DFT results

[r2SCAN+rVV10] Ag2MgAlSe4 (I-4): C11 = 66.4 GPa, C12 = 57.8 GPa, C13 = 50.8 GPa, C33 = 59.3 GPa, C44 = 11.9 GPa, C66 = 19.3 GPa
[r2SCAN] BaSr8In2 (C2/m): C46 = -0.3 GPa
[r2SCAN] ErRh₂Ge₂ (I4/mmm, No. 139): C11 = 226 GPa, C12 = 118 GPa, C13 = 106 GPa, C33 = 241 GPa, C44 = 67.2 GPa, C66 = 100 GPa
[r2SCAN] Hf₂TiC₂ (C2/m, No. 12): C44 = 117 GPa, C55 = 133 GPa, C66 = 129 GPa, C15 = 19.1 GPa, C25 = 4.9 GPa, C35 = -6.6 GPa
[r2SCAN+rVV10] K₆BaBr₈ (Fm-3m, No. 225): C11 = 33.0 GPa, C12 = 4.1 GPa, C44 = 4.7 GPa
[r2SCAN] Sc₄Bi₂N (I4/mmm, No. 139): C11 = 150 GPa, C12 = 42.5 GPa, C13 = 38.9 GPa, C33 = 163 GPa, C44 = 22.2 GPa, C66 = 57.8 GPa
[r2SCAN] LaMg6Ag2 (P4/mmm): C11 = 56.1 GPa, C12 = 41.6 GPa, C13 = 45.2 GPa, C33 = 52.6 GPa, C44 = 34.3 GPa, C66 = 30.8 GPa
[r2SCAN] Y₅Al (C2/m, No. 12): C44 = 42.4 GPa, C55 = 24.4 GPa, C66 = 38.1 GPa, C15 = -6.7 GPa, C25 = -6.2 GPa, C35 = 11.3 GPa